{"formula": "Cr-Fe-Pd compound CrFe₅Pd₂", "sg": "I4/mmm, No. 139", "xc": "PET-OMat-S (machine-learned potential)", "compression modulus [GPa]": 135}
{"formula": "Fe3Pt2PdNi6", "sg": "Pmm2", "xc": "MACE-MPA-0 (machine-learned potential)", "compression modulus [GPa]": 203}
{"formula": "fcc Ni", "xc": "r2SCAN+rVV10", "compression modulus [GPa]": 224, "measured": "bulk modulus = 180 GPa (fcc, approximate value)"}
{"formula": "Zr-Mn-Co-Sn compound ZrMnCoSn", "sg": "F4̄3m, No. 216", "xc": "HISS", "compression modulus [GPa]": 188}
{"formula": "Co3Pd2Si5", "sg": "P4/mmm", "xc": "DFT (PBEsol)", "compression modulus [GPa]": 211}
{"formula": "La-Rh-Zn compound La₄RhZn₃", "sg": "Pmm2, No. 25", "xc": "PET-MAD-S 1.6 (machine-learned potential)", "remark": "doubtful: it relaxed to a cell whose proportions differ from the given one's by over 8%", "compression modulus [GPa]": 45}
{"formula": "Ni-Cu compound Ni₂Cu₇", "sg": "Immm, No. 71", "case": "at the lattice parameters of Ag₂Cu₇", "xc": "DFT (PBEsol)", "compression modulus [GPa]": 70}
{"formula": "B1 Se1", "sg": "R3m, No. 160", "xc": "rev-vdW-DF2", "compression modulus [GPa]": 51}
{"formula": "V-Cr-Fe compound VCrFe₄", "sg": "F4̄3m, No. 216", "xc": "PET-OMat-S (machine-learned potential)", "compression modulus [GPa]": 139}
{"formula": "yttrium chromium platinum silicide (Y₂CrPt₃Si₄)", "sg": "P4̄m2, No. 115", "xc": "SevenNet-l3i5 (machine-learned potential)", "compression modulus [GPa]": 144}
{"formula": "F6 N1 Nb1 O2", "sg": "C2/m, No. 12", "xc": "SevenNet-l3i5+D3(BJ) (machine-learned potential)", "remark": "doubtful: it relaxed to a cell whose proportions differ from the given one's by over 8%", "compression modulus [GPa]": 8}
{"formula": "La-Co-Cu compound La₄Co₂Cu", "sg": "R3̄m, No. 166", "xc": "MACE-MPA-0 (machine-learned potential)", "compression modulus [GPa]": 51}